When an elementary silicon diffusion step along the O–Si⁴⁺–O linkage in model A of the Si(110)–SiO2 boundary with +3.2% applied strain (around site 1, Si–O–Si = 125° and 138°) is calculated with r2SCAN (CP2K, relaxed), the formation energy with the atom's chemical potential taken in crystalline Si is 3.56 eV. We ran HSE06 on the Si⁰–Si²⁺–O migration pathway for oxygen in model B of the interface between (001) silicon and SiO2 (entry 35: Si–Si = 2.42 Å, Si–O–Si = 145°) with +2.0% applied strain and found that its formation energy with the atom's chemical potential taken in crystalline Si is -1.78 eV, its reaction energy ΔE for the diffusion step is 5.96 eV and its activation barrier Ea for the diffusion jump is 6.76 eV.